Calculated properties

Calculations on the (105) facet of W4Mo (#139) with DFT-r2SCAN yield an E_surf of 3.42 J/m2. With r²SCAN+rVV10, we obtain for the (100) facet of Rh8CdZn7Sb8 (#71) an E_surf of 1.16 J/m2. Calculations on the (100) facet of KPtGa4Ge2 (#25) with r²SCAN+rVV10 yield an E_surf of 0.76 J/m2. Calculations on the (101) facet of PaV2Si2C (#123) with DFT-PBEsol yield an E_surf of 2.44 J/m2. Calculations on the (211) surface of W3Os2SiC (Fd-3m) with DFT-PBEsol yield an E_surf of 2.93 J/m2. Calculations on the (0001) facet of Mg9W12(OH)2S24I4Cl12 (#143) (differently terminated) with DFT-r2SCAN yield an E_surf of 0.01 J/m2. With r²SCAN+rVV10, we obtain for the (001) facet of (SF6)(F2) (#12) an E_surf of 0.07 J/m2. With DFT-r2SCAN, we obtain for the (110) facet of Zn2Pt3O8 (#212) an E_surf of 1.02 J/m2. With DFT-PBEsol, we obtain for the (201) surface of BaPtSi (P213) an E_surf of 1.05 J/m2. With DFT-r2SCAN, we obtain for the (201) surface of Be3ZnGa4As4Te4 (P2221) an E_surf of 0.56 J/m2. With DFT-r2SCAN, we obtain for the (001) surface of Ta2Mo16H3Te24 (P-1) an E_surf of 0.30 J/m2. With DFT-r2SCAN, we obtain for the (01-2) facet of Ca15Sc(BO3)(SeO3)15 (#1) an E_surf of 0.43 J/m2. Calculations on the (100) facet of Ac3SiS2 (#51) with DFT-r2SCAN yield an E_surf of 0.62 J/m2. With DFT-r2SCAN, we obtain for the (10-10) facet of AuHf3N2 (#194) an E_surf of 1.73 J/m2. With DFT-r2SCAN, we obtain for the (01-11) surface of TaFeIr2Al2 (P-3m1) an E_surf of 2.18 J/m2. With DFT-r2SCAN, we obtain for the (001) facet of Nb2Fe2CoSi (#63) an E_surf of 2.59 J/m2. With DFT-r2SCAN, we obtain for the (0001) facet of Mn2Ni3Si (#194) an E_surf of 2.22 J/m2. Calculations on the (210) facet of KMoO3 (#221) with r²SCAN+rVV10 yield an E_surf of 1.39 J/m2. Calculations on the (100) facet of LaReB4 (#55) with r²SCAN+rVV10 yield an E_surf of 2.41 J/m2. With DFT-r2SCAN, we obtain for the (001) facet of Ni5Ge3 (#15) (non-spin-polarized) an E_surf of 1.53 J/m2. With DFT-r2SCAN, we obtain for the (100) surface of Pb2Pa2O7 (Fd-3m) an E_surf of 0.82 J/m2. With DFT-r2SCAN, we obtain for the (112) facet of NaCuZnSiS4 (#82) an E_surf of 0.37 J/m2. Calculations on the (01-13) facet of V3Te3I (#156) with r²SCAN+D4 (remark: may be polar) yield an E_surf of 0.61 J/m2. With r²SCAN+rVV10, we obtain for the (10-10) facet of SrLuGa3S7 (#159) an E_surf of 0.63 J/m2.